Computed values

Formula & Case & Functional & Remark & Fermi level above the amorphous La$_2$O$_3$ VBM at which charge states +1 and 0 have equal formation energy [eV] \\
\hline
O-vacancy defect near the interface of an amorphous La$_2$O$_3$ film on amorphous HfO$_2$ & 1.2 Å into the amorphous HfO2 from interface 2, at a site bonded to 3 Hf + 1 La & HISS & one site in one model; a metastable level in HSE06; the glass itself may hold the carrier; the same calculation in HSE06 missed its lab check & 4.42 \\
O-vacancy defect near the interface of an amorphous La$_2$O$_3$ film on amorphous SiO$_2$ & 1.6 Å into the amorphous SiO2 from interface 1, at a site bonded to 2 Si & TASK & one site in one model; a metastable level in HSE06; a nearby site is lower; a lower state of another sort isn't counted; the same calculation in HSE06 missed its lab check & 0.32 \\